DFT results

Within r2SCAN on HSE06 geometries, a silicon vacancy adjacent to a germanium dopant on a silicon site in β-Si3N4 (P6_3/m, #176) (charge -1, spin 1/2, about C1 symmetry, nucleus: N with 2 Si at 1.69 Å, with the most spin) (remark: in a test radical the isotropic part was over 25% off the all-electron value) is found to have an isotropic ¹⁴N hyperfine coupling a of 52.6 MHz and an axial ¹⁴N hyperfine coupling b (A∥ = a + 2b) of 35.2 MHz.
Within vdW-DF2, Ni(111) with adsorbed H2S and no other surface species or termination layer (coverage 1.20 per nm², intact) (remark: at best metastable, as a reacted form is lower in r2SCAN+rVV10) is found to have a shortest bond from adsorbate S to surface Ni of 2.34 Å.